DFT results

crystal & symmetry & system & method & remark & result \\
\hline
orthorhombic ordered Sc₂S₂Te₀.₅Se₀.₅ & Imm2 & - & r²SCAN+D3(BJ) & doubtful & harmonic mean of the directional hole effective masses 2.872 m_e \\
monoclinic FrAgCu₂TeSe & Cm & SL with (m, n) = (1, 1) & r²SCAN+D3(BJ)-ATM & - & harmonic mean of the directional hole effective masses 0.540 m_e; maximum zone-centre phonon frequency ω_max of the modelled cell 310.7 cm⁻¹ \\
LiMgSeI & R3m & - & LDA & - & harmonic mean of the directional hole effective masses 0.588 m_e \\
orthorhombic In₂SnTeO₈ & Cmmm & - & mBJ & - & harmonic mean of the directional hole effective masses 2.019 m_e \\
Ag2AlInSeS3 & P1 & - & mTASK & - & harmonic mean of the directional hole effective masses 0.957 m_e \\
cubic ordered Mg₂Sn₀.₅Ge₀.₅O₄ & F4̄3m & - & r²SCAN+D3(BJ)-ATM & - & harmonic mean of the directional hole effective masses 0.913 m_e \\
cubic BaLu₂S₄ & Fd3̄m & - & PBEsol & - & harmonic mean of the directional hole effective masses 0.818 m_e; C11 58.55 GPa; C12 58.78 GPa; C44 18.66 GPa \\
trigonal BaHfAs₂O₈ & P3̄ & - & MS0 & doubtful & harmonic mean of the directional hole effective masses 2.107 m_e \\
tetragonal KCuGaBO₄ & I4̄ & - & PBEsol & doubtful & harmonic mean of the directional hole effective masses 6.819 m_e \\
orthorhombic MgGa₂GeN₄ & Pmm2 & - & PBEsol & doubtful & harmonic mean of the directional hole effective masses 1.228 m_e \\
trigonal ordered Sc₀.₅Ga₀.₂₅Al₀.₂₅N & P3m1 & - & PBEsol & - & harmonic mean of the directional hole effective masses 3.176 m_e; isotropic shear modulus μ (Hill approximation) 62.86 GPa; VRH Young's modulus 167.2 GPa; C11 266.7 GPa; C12 118.1 GPa \\
cubic LiTaIrGa & F4̄3m & - & MVS & - & harmonic mean of the directional hole effective masses 0.343 m_e \\
La2PbTiO6 & R-3 & - & r2SCAN & - & harmonic mean of the directional hole effective masses 0.835 m_e \\
orthorhombic Rb₂Na₂TiSe₄ & C222 & - & LDA & - & harmonic mean of the directional hole effective masses 1.014 m_e \\
triclinic ZnIn₃AsTe₄ & P1 & - & PBEsol+D3 & - & harmonic mean of the directional hole effective masses 0.144 m_e \\
triclinic SrPbCl₂I₂ & P1̄ & - & rVV10 & doubtful & harmonic mean of the directional hole effective masses 1.910 m_e \\
monoclinic Cs₂HOCl & P2₁/m & - & PBEsol & doubtful & harmonic mean of the directional hole effective masses 3.327 m_e \\
Ca4I5Cl3 & Cm & - & r²SCAN+D3(BJ) & - & harmonic mean of the directional hole effective masses 0.952 m_e; maximum zone-centre phonon frequency ω_max of the modelled cell 252.6 cm⁻¹; mixing enthalpy with respect to R3̄m CaI₂ and R3̄m CaCl₂ 16.20 meV per atom \\
Mo3S3Se2Te & Cm & - & GFN1-xTB (tight binding) & doubtful: it relaxed to a cell whose proportions differ from the given one's by over 8% & harmonic mean of the directional hole effective masses 1.187 m_e; isotropic shear modulus μ (Hill approximation) 38.64 GPa; VRH Young's modulus 95.39 GPa; Voigt-Reuss-Hill Poisson ratio ν_VRH 0.234 \\
Li2LaAlO4 & I-42m & - & optB88-vdW & - & harmonic mean of the directional hole effective masses 2.563 m_e; isotropic shear modulus μ (Hill approximation) 53.49 GPa; VRH Young's modulus 139.0 GPa; C11 234.7 GPa; C12 72.27 GPa \\
rhombohedral ordered Sc₀.₅Ga₀.₁₂₅Al₀.₃₇₅N & R3m & - & r²SCAN+D3(BJ) & - & harmonic mean of the directional hole effective masses 0.547 m_e \\
Pt4SeS3 & I-42m & - & SG4 & doubtful & harmonic mean of the directional hole effective masses 0.367 m_e \\
tetragonal CaSiAs₂ & I4̄2d & - & AM05 & - & harmonic mean of the directional hole effective masses 0.285 m_e \\
Pb5SnTe6 & C2/m & - & LDA & - & harmonic mean of the directional hole effective masses 0.083 m_e \\
hexagonal Cs₆Br₅Cl & P6̄2m & - & r2SCAN & doubtful & harmonic mean of the directional hole effective masses 2.065 m_e \\
orthorhombic Zn₃STe₂ & C222 & - & PBEsol & - & harmonic mean of the directional hole effective masses 0.332 m_e; isotropic shear modulus μ (Hill approximation) 31.39 GPa; VRH Young's modulus 80.88 GPa; Voigt-Reuss-Hill Poisson ratio ν_VRH 0.288; polycrystalline longitudinal elastic wave velocity vl 4.202 km/s \\
tetragonal Cu₂CaCl₄ & P4̄2m & - & r²SCAN+D3(BJ) & doubtful & harmonic mean of the directional hole effective masses 2.910 m_e \\
In4GaAs2Sb3 & R3m & - & HISS & doubtful: the gap is so narrow that the bands may be inverted & harmonic mean of the directional hole effective masses 0.080 m_e \\
orthorhombic Rb₂ZrClI₂Br₃ & Fmm2 & - & PBEsol & - & harmonic mean of the directional hole effective masses 0.808 m_e; maximum zone-centre phonon frequency ω_max of the modelled cell 306.4 cm⁻¹ \\
orthorhombic ordered InAs₀.₈P₀.₂ & Imm2 & - & HSEsol & - & harmonic mean of the directional hole effective masses 0.088 m_e \\
triclinic ordered P₂Se₀.₅S₀.₅ & P1̄ & - & vdW-DF3-opt2 & doubtful: the gap is so narrow that the bands may be inverted & harmonic mean of the directional hole effective masses 0.355 m_e \\
tetragonal CuIn₄AlSe₈ & P4̄2m & - & PBEsol+U & doubtful & harmonic mean of the directional hole effective masses 1.313 m_e \\